Calculated properties

At the binary-encounter-Bethe (BEB) theory on Hartree-Fock orbitals with an ωB97M-V threshold level, gaseous IrCl2(OH) (name: dichloro(hydroxo)iridium) (remark: not checked against measurements; Hartree-Fock's electronic state may differ from DFT's; a ground state's spin is unsure) shows a total electron-impact ionization cross section at 10 eV of 0.0813 Å², a total electron-impact ionization cross section at 12 eV of 0.413 Å², a total electron-impact ionization cross section at 15 eV of 1.54 Å², a total electron-impact ionization cross section at 20 eV of 4.35 Å², a total electron-impact ionization cross section at 30 eV of 8.38 Å² and a total electron-impact ionization cross section at 50 eV of 11.8 Å².